First-principles data

* scandium sesquitelluride (space group P2$_1$/m): r²SCAN+rVV10 bulk over shear modulus 1.65, longitudinal sound speed 3.64 km/s, transverse sound speed 2.10 km/s, mean sound speed 2.34 km/s, Debye temperature 224 K, minimum lattice thermal conductivity 0.45 W/(m K)
* La$_2$CF$_2$ (space group P$\bar{3}$m1): r²SCAN nearest neighbours (La–F) 2.55 Å, nearest neighbours (La–C) 2.72 Å
* Ti5Zn2C3 (space group R-3m): r²SCAN unscreened plasma energy of free electrons 3.75 eV, least unscreened plasma energy over polarisations 1.50 eV, lowest plasmon 12.97 eV, sunlight absorbed by an opaque piece 47 %, daylight through a 10 nm film 35 %, width of hyperbolic range 0.00 eV
* TaPt$_2$Zn (space group P4/mmm): r²SCAN unscreened plasma energy of free electrons 5.90 eV, least unscreened plasma energy over polarisations 5.78 eV, lowest plasmon 18.11 eV, plasmonic quality −ε1/ε2 at 633 nm 0.09, sunlight absorbed by an opaque piece 39 %, daylight through a 10 nm film 21 %
* K$_2$SiP$_2$ (space group Ibam): r²SCAN+rVV10 bulk modulus 29 GPa
* C$_3$H$_7$BaN$_3$O$_3$S$_3$ (space group P2$_1$/c): r²SCAN+rVV10 electrons per atom (filled shells, Ba 5p) 6.0, band centre from the valence band top (filled shells, Ba 5p) -11.22 eV, electrons per atom (filled shells, C 2p) 2.0, band centre from the valence band top (filled shells, C 2p) -6.15 eV, electrons per atom (filled shells, O 2p) 5.0, band centre from the valence band top (filled shells, O 2p) -4.87 eV
* C7H7N5O2S (space group P-1): r²SCAN+rVV10 elastic constant (C24) -4.0 GPa, elastic constant (C25) 0.2 GPa, elastic constant (C26) -2.8 GPa, elastic constant (C34) 1.4 GPa, elastic constant (C35) 4.0 GPa, elastic constant (C36) 0.0 GPa
* calcium carbonate (space group P2$_1$): r²SCAN electron effective mass 1.80 m_e
* ScMg2Rh4In (space group P4/mmm): r²SCAN interband ε2 (3 eV) 10, interband ε2 (5 eV) 9.8
* Na5CoO2(CO3) (space group P2): r²SCAN+U mean Bader basin volume (Na) 9.6 Å³, mean Bader basin volume (Co) 35.1 Å³, mean Bader basin volume (C) 3.5 Å³, mean Bader basin volume (O) 18.3 Å³
* strontium disulfide (space group C2/c): r²SCAN+rVV10 elastic constant (C46) 6.2 GPa
* SrRhIr (space group Imma): r²SCAN reflectance (450 nm) 59 %, reflectance (550 nm) 71 %, reflectance (633 nm) 71 %, reflectance (650 nm) 71 %
* SrPd$_4$SbP$_2$ (space group P4/mmm): r²SCAN mean Bader basin volume (Sr) 16.6 Å³, mean Bader basin volume (Pd) 18.8 Å³, mean Bader basin volume (Sb) 19.4 Å³, mean Bader basin volume (P) 17.9 Å³
* YAg$_2$F$_6$ (space group C2/m): HSE06 sizes of the largest moments within atomic spheres (Ag) 0.33 μB, sizes of the largest moments within atomic spheres (F) 0.11 μB
* NiPd$_3$Cu$_2$ (space group Cmmm): r²SCAN site moments (Ni) 1.21 μB
* C$_{30}$H$_{28}$B$_2$N$_2$O$_4$ (space group P$\bar{1}$): r²SCAN+rVV10 hole mass (at 7° from [011]) 4.5 m_e, hole mass (at 5° from [01−1]) 17 m_e